DFT results

C in Fd-3m, In on C's site, charge -1, no free-carrier scattering; HSE06 (partly with r2SCAN force constants) + T-matrix and Boltzmann transport (remark: the same calculation in r2SCAN missed its lab check on dopants that give free carriers; rough, as it's largely extrapolated to long waves; from a small supercell, whose images affect the defect strongly); lattice thermal conductivity at 300 K for a defect concentration of 1 × 10²¹ cm⁻³: 124 W m-1 K-1
β-Si3N4(0001) with 6.0 OH and 6.0 NH per nm², reaction Mo(cht)(CO)3 → Mo(cht)(CO)2* + CO (Mo(cht)(CO)3 = tricarbonyl(cycloheptatriene)molybdenum), 1.50 nm² cell, gas at 10 Pa; transition-state theory on HSE06-D3(BJ)//r2SCAN+rVV10 (remark: r2SCAN+rVV10 missed its lab check on sticking probabilities; a higher saddle may lie on the way; the slab has a lower form); activation energy for reaction out of the adsorbed state from the Arrhenius equation at 250 °C: 1.50 eV; log k (base 10, k in s⁻¹) for the surface reaction from the adsorbed state at 250 °C: -1.9; log10 k$_{r}$ (reverse reaction, k$_{r}$ in s⁻¹) at 250 °C: 7.0; log10 of the reactive sticking coefficient at 250 °C: -13.2
RuOF* → RuO* + F* on Ru(0001); r2SCAN+rVV10//rev-vdW-DF2 (remark: the same calculation in rev-vdW-DF2 missed its lab check); E$_{a}$ from the adsorbed reactant: 0.77 eV
CH$_{3}$Cl* → CH$_{3}$* + Cl* on the Al-terminated θ-CuAl$_{2}$(001) surface; harmonic transition-state theory on r2SCAN+rVV10//rev-vdW-DF2 (remark: the same calculation in rev-vdW-DF2 missed its lab check on barriers); 200 °C forward rate constant, log10(k/s⁻¹): 9.6; 300 °C forward rate constant, log10(k/s⁻¹): 10.2; 400 °C forward rate constant, log10(k/s⁻¹): 10.7; log10 of the backward rate constant in site⁻¹ s⁻¹ at 300 °C and unit coverages: -7.6; log₁₀ of the surface reaction probability per collision from the gas phase at 300 °C: -1.5
intermediate along the IrCl3 + SiH4 → Ir(SiH3)Cl2 + HCl silylation pathway in the gas phase, triplet, whose only reacting bonds are the old Ir-Cl and the new Ir-Si; ωB97X-D3(BJ); ΔS(298 K, 1 bar) relative to separated reactants: -133.8 J/(mol K); Ir–H bond length (additional bond between the reactants): 1.58 Å; Mayer bond order of the additional Ir–H bond between the two reactants: 0.72; sum of Hirshfeld atomic charges Σq over the fragment from reactant 1: -0.14 e; spin density summed over the first reactant's atoms: 1.96
unsupported ultrathin film of rutile-phase SnO$_{2}$ (P42/mnm) consisting of 4 cation planes parallel to (101), bare; r2SCAN+rVV10 (remark: not checked against measurements); surface energy per unit area (mean of both faces): 1.9 J m-2; ΔE vs. bulk rutile (P42/mnm): 816.0 meV per cation; absolute value of the vacuum-level discontinuity across the film: 0.00 eV
splitting of surface-bound MoO$_{2}$(NH$_{3}$)Br$_{2}$ into surface-bound MoO$_{2}$(NH$_{3}$)Br and one bromine adatom on the (001) face of beta-Mo$_{2}$N terminated by molybdenum and nitrogen; harmonic transition-state theory on r2SCAN+rVV10//rev-vdW-DF2 (remark: the same calculation in rev-vdW-DF2 missed its lab check on barriers; further bonds break past the saddle); 200 °C forward rate constant, log10(k/s⁻¹): 8.3; 300 °C forward rate constant, log10(k/s⁻¹): 9.2; 400 °C forward rate constant, log10(k/s⁻¹): 9.8; log10 of the backward rate constant in site⁻¹ s⁻¹ at 300 °C and unit coverages: 9.2
pristine cobalt (0001) substrate, surface Co atom (bonded to 9 Co, and to C of the adsorbate; level with the adsorbate-free surface's top heavy atom; one of 6 alike) beside reacted Mo(CO)6 (split into C5MoO5 (on Co) and CO (on Co)), coverage 1.19 per nm²; r2SCAN ΔSCF on r2SCAN+rVV10 geometries (remark: its lab check passed, but had no case like this; other products may be lower; about the mean of a spin-split line); Co 2p3/2 binding energy shift relative to the substrate peak: -0.09 eV; Co 2p3/2 core-level shift excluding final-state screening, relative to the same line of the substrate: -0.09 eV; final-state relaxation term in BE(Co 2p3/2) − BE(substrate Co 2p3/2): 0.00 eV
3C-silicon carbide, nickel-on-silicon substitution, in its lowest form at each charge; HSE06 (remark: not checked against measurements); (1+/0) thermodynamic transition level above the valence band edge: 0.51 eV; pressure coefficient of ε(+1/0) − E$_{V}$: 7 meV/GPa; pressure coefficient of the (+1/0) transition level relative to the conduction band, as depth below the CBM: -10 meV/GPa
FeBr(CO)⁻ + CO channel of dissociative attachment to FeBr(CO)$_{2}$ in the gas phase; B2GP-PLYP-D3(BJ)//ωB97X-D3(BJ) (remark: not checked against measurements; a ground state's spin is unsure; spin-contaminated); minimum energy thermochemically required for the reaction at 0 K: -0.53 eV
adatom of Se on the S face of free-standing Janus 2H-WSSe monolayer; r2SCAN+rVV10 (remark: not checked against measurements); binding energy of the free neutral atom to the sheet (positive if bound): 1.37 eV
freestanding (001)-oriented Hf$_{0.5}$Zr$_{0.5}$O$_{2}$ thin film 6 cation layers thick, cut from the ferroelectric orthorhombic Pca2_1 phase, polar axis c, Hf and Zr in alternate planes, with 1 × (NH2⁻ added on the positive face and H⁺ added on the negative face) per 26 Å² cell; HSE06 on r2SCAN+rVV10 geometries (remark: not checked against measurements; rough, as the bare film leaves this phase); ΔE$_{rxn}$ per pair of charges added to the faces (clean-slab reference, NH$_{3}$ consumed, exothermic if negative): -0.151 eV
adsorbed Bi cluster of size n = 4 on W(110), lowest form found, unreacted with the surface; PBEsol (remark: the same calculation in r2SCAN+rVV10 missed its lab check; a larger cell may hold a lower, longer shape); energy per atom to break the cluster up completely into isolated adatoms on the surface: -0.09 eV; single-atom removal energy, referenced to an isolated adatom on the surface: -0.14 eV; E$_{b}$/n relative to isolated gas-phase atoms (positive = bound): 4.56 eV; dissociation energy into adsorbed 2-atom and 2-atom clusters: -0.18 eV
Al(CH$_{3}$)* + H* → Al* + CH$_{4}$* on the Mo(321) surface; optB88-vdW//rev-vdW-DF2 (remark: this method puts whole depositions too far uphill); reaction energy for separately adsorbed reactants and products: 0.40 eV
Si-N bond-breaking reaction in wet etching of silicon nitride (modeled as a Si(NHSiH$_{3}$)$_{2}$F-NHSiH$_{3}$ cluster) by aqueous OH⁻ with N(CH$_{3}$)$_{4}$⁺, 3 further explicit waters, etchant at 1 mol/L, its parts already together, associative path; r2SCAN-D4/SMD//B3LYP-D4 (remark: this method missed its lab check; the change with temperature is unreliable; ωB97M-V's Si-N barriers are far below those from measured etch rates); log10 k (Eyring, per bond, k in s⁻¹, 80 °C, 1 M preassociated etchant): 6.6
the reactant complex of the gas-phase protolysis AlF3 + (CH3)2NNH2 → Al(CH3N(CH3)NH)F2 + HF, singlet; ωB97X-D3(BJ); d(Al–F) for the bond broken by the reaction: 1.67 Å; Mayer bond order of the reaction's scissile Al–F bond: 1.03; d(H–N) for the bond broken by the reaction: 1.02 Å; Mayer bond order of the reaction's scissile H–N bond: 0.97; Al–N distance (bond formed in the reaction): 1.97 Å; Mayer bond index of the Al-N bond that the reaction creates: 0.66
gas-phase reaction RhHCl2 → RhCl + HCl; CCSD(T)//PBE0-D3(BJ) (remark: not checked against measurements; a ground state's spin is unsure; spin-orbit coupling is treated only roughly; a large T1 diagnostic; the program warned about an electronic state); ΔrH(298 K): 86.2 kJ/mol
H abstraction from SiH$_{3}$N(C(CH$_{3}$)(NCH$_{3}$))(CH$_{3}$)* by the Si-terminated CoSi$_{2}$(111) surface to give SiH$_{2}$N(C(CH$_{3}$)(NCH$_{3}$))(CH$_{3}$)* and H*; optB88-vdW//rev-vdW-DF2 (remark: not checked against measurements); reaction energy for separately adsorbed reactants and products: -1.41 eV
amorphous In-Ga-Zn oxide (In:Ga:Zn = 1:1:4), O atom (bonded to 4 Zn; 3.19 Å from the defect) at an O vacancy (charge 0; the missing O was bonded to 2 Ga and 1 Zn; nearest metals Ga at 1.4 Å, Ga at 1.6 Å, Zn at 1.7 Å, Ga at 3.1 Å and Ga at 3.5 Å); LAK on r2SCAN geometries (remark: such values missed their lab check; a learned potential made the glass); ¹⁷O quadrupolar coupling constant C_Q: -2.21 MHz
a free-standing (011) film of 8 cation layers cut from polar orthorhombic (Pca21) ZrO2, polar axis c, at +1.5% biaxial strain, bare, faces named by its polarization as cut; r2SCAN+rVV10 (remark: not checked against measurements); parent-crystal energy at the film's strain, referenced to the bulk monoclinic P21/c phase at zero strain: 51.0 meV per cation
AlCl3 adsorbed on α-quartz SiO2(0001) with 9.7 geminal silanols per nm², coverage 0.70 per nm², intact; RPA@PBEsol//r2SCAN+rVV10 (remark: not checked against measurements; counts from the monomer, though the vapour can be largely dimers); adsorption energy E$_{ads}$ (negative = exothermic): -1.44 eV
gas-phase dissociative electron attachment e⁻ + In(tBu)2 → In(tBu) + tBu⁻; B2GP-PLYP-D3(BJ)//ωB97X-D3(BJ) (remark: not checked against measurements); minimum energy thermochemically required for the reaction at 0 K: 0.83 eV
lone Ga atom on free-standing defective graphene with a two-atom vacancy, where it lands; r2SCAN+rVV10 (remark: this method missed its lab check); magnitude of z relative to the sheet midplane: 2.15 Å
gaseous CF3COOH⁻, doublet, anion of: trifluoroacetic acid; ωB97X-D3(BJ) (remark: the ion is at best metastable); ZPVE: 0.970 eV; lowest normal-mode frequency (harmonic): 84 1/cm; maximum harmonic vibrational wavenumber: 3800 1/cm
amorphous SiOₓ with x = 1.75 (modelled as Si40O70), one H2O molecule, at one cell's bottleneck, in a ring of 8 Si and 7 O atoms, centred 2.43 Å from the nearest atom of the undisturbed glass, closest contact H to O 1.85 Å; r2SCAN+rVV10 (remark: not checked against measurements; the glass is a bond-switching model); permeation activation energy E$_{P}$ (maximum along the most favorable pathway through the glass, measured from the free gas): -0.05 eV; migration energy E$_{m}$ (deepest site to the peak of the lowest-barrier path across the glass): 0.58 eV; ZPE correction to the permeation barrier: 0.09 eV
gaseous ZrCl, name: zirconium monochloride; ωB97X-D3(BJ) (remark: a ground state's spin is unsure); r(Zr-Cl): 2.359 Å
the reaction CNH* → NH* + C* on Al/Ni-terminated NiAl(110); optB88-vdW//rev-vdW-DF2 (remark: not checked against measurements); reaction energy for separately adsorbed reactants and products: -0.42 eV
4H-SiC/SiO$_{2}$ heterostructure formed on the polar faces (model no. 4), Si vacancy (charge -2; spin moment 2 μB; 3.9 Å into the 4H-SiC from the interface at the C face (000-1) of 4H-SiC; nearest its centre are C at 2.0 Å, C at 2.1 Å and C at 2.1 Å) in a stack; PBEsol on HSE06 geometries (remark: atoms' shifts narrowly missed their lab check; one small model of the interface); initial-state Si 2p binding-energy shift caused by the defect (one atom 3.1 Å from the defect's centre, the 4th highest in value of 4 sorts there): -1.17 eV; defect-induced initial-state Si 2p binding-energy shift for one atom 3.1 Å from the defect center (3rd highest value among 4 site types at that distance): -1.09 eV; initial-state Si 2p binding-energy shift caused by the defect (mean over 2 atoms 3.1 Å from the defect's centre, the 2nd highest in value of 4 sorts there): -0.97 eV; initial-state Si 2p binding-energy shift caused by the defect (mean over 3 atoms 3.1 Å from the defect's centre, the highest in value of 4 sorts there): -0.90 eV; defect-induced initial-state C 1s core-level shift for one atom 3.3 Å from the defect center: -0.89 eV
amorphous 1:3:6 indium-gallium-zinc oxide, Zn atom (bonded to 4 O at 1.94 to 2.03 Å), defect-free, quenched sample 3; LAK on r2SCAN geometries (remark: such values missed their lab check; a learned potential made the glass); ⁶⁷Zn quadrupolar coupling constant C_Q: 14.5 MHz
cubic rhodium (Rh) in Fm$\bar{3}$m, free-standing 0.67 nm thick (110) film, 5 atomic layers, with 9.8 Cl atoms/nm² adsorbed in an ordered layer on the top face; PBEsol on rescaled r2SCAN geometries (remark: functionals differ widely on its moments); highest atom-resolved magnetic moment: 0.00 μ_B
Se(SiMe3)2 adsorbed on bare Cu(111), coverage 0.67 per nm², intact; rev-vdW-DF2 (remark: at best metastable, as a reacted form is lower in r2SCAN+rVV10); min. d(Se–Cu), adsorbate Se to surface Cu: 2.62 Å
near-interface Ge dangling bond with three Ge back-bonds at Al$_{2}$O$_{3}$/Ge(001), 0.7 Å into the Ge from interface 1, the upper (001) face of Ge against Al2O3, total charge +1, reaction: Ge-H + H on an anion → bare Ge + H2; HSE06 (remark: one path at one site in one model; the atom ends bonded to another, not bare; an end point may not be fully relaxed; not checked against measurements); activation energy of the reverse reaction: 1.39 eV